Simulation summary

WC predicts that LaYCu2 (Amm2) has a density of states within about 0.2 eV of the Fermi level of 0.959 states/eV per atom and a mean Fermi velocity of 2.545 10⁵ m/s.

r²SCAN predicts that ZrHf3Al2C2 (P3m1) has a density of states within about 0.2 eV of the Fermi level of 0.292 states/eV per atom.

r²SCAN gives NiAuBi3 (P21/m) (+4.5% shear strain between [010] and [001]) a density of states within about 0.2 eV of the Fermi level of 0.424 states/eV per atom, an energy relative to the unstrained cell of 1.421 meV/atom and a shear stress of 0.460 GPa.

AM05 predicts that Sc2ZnAl (P4/mmm) (+2% biaxial strain in the (110) plane) has a density of states within about 0.2 eV of the Fermi level of 0.668 states/eV per atom and a mean Fermi velocity of 3.433 10⁵ m/s.

r²SCAN+rVV10 gives Ga2AlAs2Sb5 (R3m) a density of states within about 0.2 eV of the Fermi level of 0.131 states/eV per atom.

r²SCAN+rVV10 predicts that MnPt8 (I4/mmm) (+6.75% shear strain between [100] and [001]) has a density of states within about 0.2 eV of the Fermi level of 0.961 states/eV per atom, a spin polarisation near the Fermi level of 16.12 %, a largest spin moment on one atom of 4.071 μB, an energy relative to the unstrained cell of 24.86 meV/atom and a shear stress of 7.803 GPa.

GGA-PBEsol predicts that HfMn3P2 (I4mm) (cell parameters taken from HfTi3P2) has a density of states within about 0.2 eV of the Fermi level of 0.568 states/eV per atom, a spin polarisation near the Fermi level of 1.68 % and a largest spin moment on one atom of 3.415 μB.

r²SCAN predicts that Hf2CSb (P63/mmc) has a density of states within about 0.2 eV of the Fermi level of 0.433 states/eV per atom.

r²SCAN predicts that Hf2Al (P-62m) (cell parameters taken from Ti2Al) has a density of states within about 0.2 eV of the Fermi level of 0.611 states/eV per atom.

SOGGA predicts that SnGe4 (Imma) ((100) in-plane biaxial strain of +2.4%) has a density of states within about 0.2 eV of the Fermi level of 0.089 states/eV per atom.

WC predicts that WO2 (tungsten dioxide) (Fm-3m) (under 15 GPa pressure) has a density of states within about 0.2 eV of the Fermi level of 1.352 states/eV per atom and a mean Fermi velocity of 2.201 10⁵ m/s.

rSCAN gives Ta2C (tantalum hemicarbide) (P-31m) a density of states within about 0.2 eV of the Fermi level of 0.328 states/eV per atom.

GGA-PBEsol gives Zr4GeC2As (P-6m2) (remark: doubtful: the average over energy may be far from the value at the Fermi level itself, and can even change the other way) a density of states within about 0.2 eV of the Fermi level of 0.367 states/eV per atom.

HSE06 gives Ti2Zn (P63/mmc) (cell parameters taken from Ti2Al) (remark: doubtful: the cells may be in different spin or electronic states, so their differences needn't come from the stated change) a density of states within about 0.2 eV of the Fermi level of 0.245 states/eV per atom.

OFR2 predicts that HfTiSe2Te2 (Pm) has a density of states within about 0.2 eV of the Fermi level of 0.300 states/eV per atom.

r²SCAN+D4 gives LaO2 (I4/mmm) (cell parameters taken from LaN2) a density of states within about 0.2 eV of the Fermi level of 0.248 states/eV per atom and a mean Fermi velocity of 8.126 10⁵ m/s.

GGA-PBEsol gives Ti3VCN3 (P4mm) a density of states within about 0.2 eV of the Fermi level of 0.476 states/eV per atom, a shear modulus (Hill average) of 203.6 GPa, a Young's modulus (Hill average) of 498.2 GPa, an elastic constant C11 of 555.9 GPa, an elastic constant C12 of 222.8 GPa and an elastic constant C13 of 124.6 GPa.

MS-PBEl predicts that HfV2In4 (I4/mmm) has a density of states within about 0.2 eV of the Fermi level of 0.496 states/eV per atom.

r²SCAN+SOC gives RaN2 (C2/c) a density of states within about 0.2 eV of the Fermi level of 0.532 states/eV per atom.

GGA-PBEsol gives ErCu4Zn (F-43m) (cell parameters taken from ScCu4Zn) a density of states within about 0.2 eV of the Fermi level of 1.194 states/eV per atom, a spin polarisation near the Fermi level of -60.21 % and a largest spin moment on one atom of 2.597 μB.

HSE06 gives fluorite-type PtGa2 (+1% [001] uniaxial strain) a density of states within about 0.2 eV of the Fermi level of 0.318 states/eV per atom, a mean Fermi velocity of 12.72 10⁵ m/s, an energy relative to the unstrained cell of 0.407 meV/atom and a uniaxial stress, positive in tension of 0.585 GPa.

r²SCAN+D3(BJ) gives TaBrCl (P3m1) a density of states within about 0.2 eV of the Fermi level of 0.377 states/eV per atom and a mean Fermi velocity of 5.838 10⁵ m/s.

LDA predicts that TaNi6Sn (P4/mmm) (cell parameters taken from TaPt6Sn) has a density of states within about 0.2 eV of the Fermi level of 0.751 states/eV per atom.

LAK gives RuIrGa2 (P4/mmm) a density of states within about 0.2 eV of the Fermi level of 0.283 states/eV per atom.